Simulation summary

A C atom (in C5HF6O2; bonded to 3 F and C; C-F 1.33 to 1.37 Å, C-C 1.54 Å) of reacted hexafluoroacetylacetone (enol) (split into C5HF6O2 (on In) and H (on O)) on hydroxylated (111)-oriented slab of bixbyite In₂O₃ with 3.4 bridged OH groups per nm² (coverage = 0.56/nm2) was studied in PBEsol ΔSCF on r2SCAN+rVV10 geometries (remark: not checked against measurements; other products may be lower; less sure, as electrons probably drifted into a level that the hole pulls down), where its shift in C 1s binding energy from that of C bonded to 3 F and C in hexafluoroacetylacetone vapor (1.32, 1.34, 1.35 and 1.54 Å from its non-hydrogen neighbors) equals -1.82 eV.
Within PBEsol ΔSCF on r2SCAN+rVV10 geometries, a surface Ni atom (bonded to H and 9 Ni; level with the adsorbate-free surface's top heavy atom; one of 2 alike) beside reacted EtSH (split into C2H5S (on Ni) and H (on Ni)) on adsorbate-free Ni (111) facet (coverage = 1.20/nm2) (remark: its lab check passed, but had no case like this; other products may be lower; about the mean of a spin-split line) is found to have a Ni 2p3/2 BE shift from the substrate signal of -0.20 eV.
A Cd–Mg defect pair (Cd_Ga–Mg_Ga) in wurtzite gallium nitride (N↑ − N↓ equivalent to 1 μB at q = -1 and 0 μB at q = -2) was studied in r2SCAN meta-GGA (remark: the pair isn't bound at some charges), where its configuration-coordinate difference ΔQ between the q = -1 and q = -2 equilibrium geometries equals 1.16 amu^½ Å and its largest shift in atomic position between the relaxed -1 and -2 charge states equals 0.06 Å.
The solute element Bi at the (110)-oriented free surface of cubic Mo (molybdenum) [Im3̄m] (surface: vicinal (5 4 1̄) (no reconstruction), step-edge direction: [11̄1], terrace width: 11.5 Å, coverage: 1 Bi per 8.1 Å of step, Bi site: terrace adatom) was studied in DFT (PBEsol), where its perpendicular distance d⊥ above the bulk-terminated terrace equals 2.16 Å and its nearest Bi–Mo separation equals 2.77 Å.